DFT (PBEsol) gives NaZn2Ge2 [I4/mmm] (+2% uniaxial strain along [001], other dimensions held) (remark: without LO-TO splitting) a highest optical phonon frequency at Γ of 236 cm⁻¹.

DFT (PBEsol) gives monoclinic Ga2In4PAs5 [C2] ((001) biaxial strain, ε = +1.5%) a cell volume per atom of 26.2 A^3/atom.